Simulation summary

r2SCAN meta-GGA run on Pb₂Te₂O₇ (Cm) finished: enthalpy of formation = -1.13 eV/atom